Simulation summary

r2SCAN+rVV10 shifted to the HSE06 gap gives Cd3MnTe4 (space group Pmm2) a static index of refraction (electronic only) of 2.64, an ion-clamped dielectric constant of 6.99, a n at 589 nm of 3.08, a Δn (long-wavelength limit) of 0.006, a birefringence at a wavelength of 589 nm of 0.015 and a direct absorption edge (α = 1 μm⁻¹) of 2.05 eV.

r2SCAN+rVV10 shifted to the HSE06 gap predicts that C4H6Cl2CuN2O2 (space group Pc) has a static index of refraction (electronic only) of 1.79, an ion-clamped dielectric constant of 3.20, a n at 589 nm of 1.83, a Δn (long-wavelength limit) of 0.194, a birefringence at a wavelength of 589 nm of 0.222 and a ν_d of 25.

r2SCAN+rVV10 shifted to the HSE06 gap gives Br2 S1 Sr2 (space group P-3m1) a static index of refraction (electronic only) of 1.86, an ion-clamped dielectric constant of 3.45, a n at 589 nm of 1.90, a Δn (long-wavelength limit) of 0.021, a birefringence at a wavelength of 589 nm of 0.024 and a ν_d of 27.

r2SCAN shifted to the HSE06 gap predicts that Cl1 Eu2 F3 (space group P-4m2) has a static index of refraction (electronic only) of 1.70, an ion-clamped dielectric constant of 2.88, a n at 589 nm of 1.74, a Δn (long-wavelength limit) of 0.017, a birefringence at a wavelength of 589 nm of 0.019 and a ν_d of 17.